First-principles data

self-trapped holes (a peroxide at charge +2) in amorphous Ga-Zn oxide (Ga:Zn = 2:1) (on atoms within a few Å of an O site at the top of the valence band, originally bonded to Ga at 1.85 Å, Zn at 1.91 Å, Zn at 1.94 Å) was studied in r2SCAN (remark: a learned potential made the glass; not checked against measurements, and a related check on crystals missed; a single hole may be bound too weakly; one site in one model; the holes would rather be in the valence band), where its transition level below conduction band (+2/+1) equals 2.65 eV, its transition level below conduction band (+1/0) equals 2.26 eV, its transition level above valence band (+2/+1) equals -0.60 eV and its transition level above valence band (+1/0) equals -0.20 eV.
the surface reaction CH3C(O)CHCCH2* → CH3CCHCCH2* + O* on the Si-terminated PtSi(011) surface (axes b < a < c) was studied in harmonic transition-state theory on optB88-vdW//rev-vdW-DF2 (remark: the same calculation in rev-vdW-DF2 missed its lab check on barriers), where its log10 of the forward rate constant in s⁻¹ (200 °C) equals -0.9, its log10 of the forward rate constant in s⁻¹ (300 °C) equals 1.5, its log10 of the forward rate constant in s⁻¹ (400 °C) equals 3.2 and its log10 of the reaction probability per collision from the gas (300 °C) equals 0.0.
Within r2SCAN + Boltzmann transport with a constant mean free path, B2 MgPd (r2SCAN-relaxed structure) (remark: this method missed its lab check; the lattice has imaginary phonons at 295 K in one or more functionals) is found to have an apparent carrier density from the size of the mean Hall coefficient at 295 K of 11.0 ×10²² cm⁻³ and a Hall mobility at 295 K per nm of mean free path of 0.709 cm²/(V s).
Within LAK on r2SCAN geometries, an In atom (neighbours O at 2.06, 2.08 and 2.23 Å; nearest metal In at 3.13 Å; 1.88 Å from the defect) with the most spin in its sphere at an O vacancy (charge +1; the missing O was bonded to 3 In; nearest metals In at 1.9 Å, In at 2.1 Å, In at 2.7 Å, Zn at 3.0 Å and Zn at 3.3 Å) in In-Zn-O in the amorphous phase (In:Zn at. ratio 1:1) (remark: not checked against measurements; a learned potential made the glass; the isotropic part lacks core polarization; this form is never the stable one in HSE06) is found to have an isotropic ¹¹⁵In hyperfine coupling of 2026 MHz, a principal ¹¹⁵In hyperfine value (smallest in size) of 1941 MHz, a principal ¹¹⁵In hyperfine value (middle in size) of 1951 MHz and a principal ¹¹⁵In hyperfine value (largest in size) of 2185 MHz.
the gas-phase electron-impact dissociative ionization e + IrO2F2 → IrO2F⁺ + F + 2e was studied in CCSD(T)//ωB97X-D3(BJ) (remark: not checked against measurements; some of this molecule's thresholds have a large triples correction; spin-contaminated), where its thermochemical threshold energy at 0 K equals 12.88 eV.
the gas-phase electron-impact dissociative ionization e + SiBrI → SiI⁺ + Br + 2e was studied in PBE0-D3(BJ)//ωB97X-D3(BJ) (remark: not checked against measurements), where its thermochemical threshold energy at 0 K equals 10.94 eV.
Within r2SCAN, one extra H2O molecule (intact or dissociated into two OH groups) in a-InGaZnO4 (cooling rate 3 K/ps) (sites beside voids, averaged) (remark: a learned potential made the glass; not checked against measurements, and a related check on crystals missed) is found to have an energy as two hydroxyls less that as the whole molecule of -0.47 eV.
Within PBEsol ΔSCF on r2SCAN+rVV10 geometries, an F atom (in F3S; bonded to S; F-S 1.63 Å; one of 2 alike) of reacted SF4 (split into F3S (on Ru) and F (on Ru)) on bare Ru(0001) (coverage 0.99 per nm²) (remark: its lab check passed, but had no case like this; other products may be lower) is found to have a core-level F 1s binding energy (from the Fermi level, calibrated to one measured line) of 684.73 eV.
A vacancy–vacancy defect pair (V_O–V_O) in A-type lanthana (charge -3, spin 3/2, on the O site with 4 La at a mean 2.39 Å and the O site with 4 La at a mean 2.39 Å, about C2h symmetry, nucleus: O with 4 La at 2.33 to 2.44 Å, 4.6 Å from the atom with the most spin, mean of 4 alike) was studied in r2SCAN on HSE06 geometries (remark: the ground state is unsure; the sign means little, as η is near 1), where its quadrupole coupling eQVzz/h of ¹⁷O equals 0.69 MHz.
the gas-phase dissociative electron attachment e⁻ + SeHCl → SeCl + H⁻ was studied in ωB97M-V//ωB97X-D3(BJ) (remark: not checked against measurements), where its thermochemical threshold energy at 0 K equals 2.21 eV.
Mg3Au (space group P-3c1, trigonal) (r2SCAN-relaxed structure) was studied in HSE06 + Boltzmann transport with a constant mean free path (remark: the same calculation in r2SCAN missed its lab check; a component's sign depends on the scattering that is assumed), where its ordinary weak-field Hall coefficient at 295 K (negative if electron-like) (field along a) equals 2.49 ×10⁻¹⁰ m³/C, its ordinary weak-field Hall coefficient at 295 K (negative if electron-like) (field along c) equals -0.776 ×10⁻¹⁰ m³/C and its ordinary weak-field Hall coefficient at 295 K (negative if electron-like) (averaged over directions) equals 1.40 ×10⁻¹⁰ m³/C.
Within ωB97M-V//ωB97X-D3(BJ), the gas-phase dissociative electron attachment e⁻ + Hdmap → CH2NMe2 + CH3CHOH⁻ (parent molecule: 1-dimethylamino-2-propanol) (remark: not checked against measurements) is found to have a thermochemical threshold energy at 0 K of 3.63 eV.
Within rev-vdW-DF2, one aluminum atom incorporated on the titanium sublattice of C54-type TiSi2 at 1.8 Å below the silicon-terminated (111) face (a < b < c setting) (remark: the clean surface is partly reconstructed) is found to have a height of Al above the clean surface's top atoms of -1.11 Å, a displacement of Al from the lattice site of 0.66 Å, a distance from Al to the nearest Si of 2.59 Å, a distance from Al to the nearest Ti of 2.95 Å, a Bader charge of Al of 1.34 e and a largest displacement of a host atom of 0.35 Å.
A Hf-for-C substitution in 4H-silicon carbide (space group P6_3mc, hexagonal) (4H phase, hexagonal carbon site, charge state 0, Hf displaced on relaxation as in a vacancy-interstitial pair, averaged over crystal directions) was studied in PBEsol (partly with r2SCAN force constants) + T-matrix and Boltzmann transport (remark: the same calculation in r2SCAN missed its lab check; rough, as it's largely extrapolated to long waves; from a small supercell, whose images affect the defect strongly; rough, as it relaxed to another structure than r2SCAN's; that move may be an artifact of one k-point; rough, as its distortion may be an artifact of one k-point), where its lattice thermal conductivity at 300 K (1e21 defects/cm³) equals 20.9 W/(m K).
Within HSE06 ΔSCF on r2SCAN+rVV10 geometries, a C atom (in a molecule with no bond to the surface; bonded to 3 C and Hf; one of 2 alike) of intact adsorbed Hf(MeCp)2Me(OMe) on SiO2 (amorphous, 4.1 surface OH per nm²) (adsorbate coverage of 0.69 per nm²) (remark: its lab check passed, but had no case like this; one small patch, and a learned potential made the glass; the surface is metastable, as it has a lower form) is found to have a core-level C 1s binding energy (from the vacuum level of the adsorbate-free surface, calibrated to one measured line) of 290.31 eV.
Within HSE06, a Ti-for-Si substitution in β-silicon nitride (lowest-energy structure taken separately for each charge) (remark: not checked against measurements) is found to have a relaxation volume (charge 0) of 7.0 Å³, a slope of the formation energy with tensile biaxial strain in the (001) plane (charge 0) of -138 meV/%, a slope of the formation energy with tensile strain under uniaxial stress along [100] (charge 0, minimum over orientations) of -68 meV/% and a slope of the formation energy with tensile strain under uniaxial stress along [100] (charge 0, maximum over orientations) of -22 meV/%.
Within HSE06 on r2SCAN+rVV10 geometries, gadolinium-doped wurtzite AlN (33.3% of cation sites) (uniform switching path through layered-hexagonal, (0001) film, ε_biax = -1%, one quasirandom Al32Gd16N48 cell) (remark: not checked against measurements) is found to have a switching barrier of 415.9 meV per formula unit.
dissociative electron attachment to gas-phase RhFCl yielding F⁻ and RhCl was studied in PBE0-D3(BJ)//ωB97X-D3(BJ) (remark: not checked against measurements), where its thermochemical threshold energy at 0 K equals 0.73 eV.
the reaction CHCHC(C)O* + O* → CCHC(C)O* + OH* on Mo(321) was studied in harmonic transition-state theory on RPBE//rev-vdW-DF2, where its log10 of the forward rate constant in s⁻¹ (200 °C, per site at unit coverages) equals 0.5, its log10 of the forward rate constant in s⁻¹ (300 °C, per site at unit coverages) equals 2.7, its log10 of the forward rate constant in s⁻¹ (400 °C, per site at unit coverages) equals 4.3 and its log10 of the backward rate constant in s⁻¹ (300 °C, per site at unit coverages) equals 5.0.
Within optB88-vdW//rev-vdW-DF2, O2* dissociation to 2 O* on acac/Ir(111) at 1.9 acac/nm² (1.61 nm² cell, acac: acetylacetonate) (remark: the same calculation in rev-vdW-DF2 missed its lab check on clean surfaces' barriers; an adsorbed state may be short-lived; the barrier may be too high, as the path starts above the reactants' lowest state) is found to have an activation barrier from the adsorbed reactant of 0.30 eV.
adsorbed CH3C(CH)O on Ni(111) was studied in optB88-vdW//rev-vdW-DF2 (remark: the same calculation in rev-vdW-DF2 missed its lab check), where its formation energy (against CH4(g), H2O(g) and H2(g)) equals 2.63 eV.
Within HSE06, an O vacancy near the interface of amorphous SiO2 on amorphous InGaZnO4 (model 2) (1.8 Å into the amorphous SiO2 from interface 2, at a site bonded to 1 In + 1 Si) (remark: one site in one model; not converged with the cell's size; this method missed its lab check) is found to have an effective correlation energy U (charge +1) of -1.19 eV.
The reaction SiH2(g) + H* → SiH3* (insertion in a surface bond) at a surface Si atom on H-terminated Si0.5Ge0.5(001)-(2×1), pseudomorphically strained to Si (−2.0%) (2.36 nm² supercell) was studied in RPBE//r2SCAN+rVV10 (remark: not checked against measurements; a structure isn't fully relaxed; one random arrangement of the alloy), where its reaction energy (from the separated reactants to the product) equals -2.47 eV.
Within a collision-limit estimate on ωB97M-V//PBE0-D3(BJ), the gas-phase reaction BiH2(tBu) → BiH2 + tBu (remark: not checked against measurements) is found to have a log10 of an upper bound on the high-pressure rate constant in s⁻¹ (200 °C) of 0.3, a log10 of an upper bound on the high-pressure rate constant in s⁻¹ (300 °C) of 3.5 and a log10 of an upper bound on the high-pressure rate constant in s⁻¹ (400 °C) of 5.8.